- a-Si0.8Ti0.2O2/4H-SiC heterojunction: dielectric-dependent PBE0 (remark: a learned potential made the glass) calculated insulator bandgap E_g 7.758 eV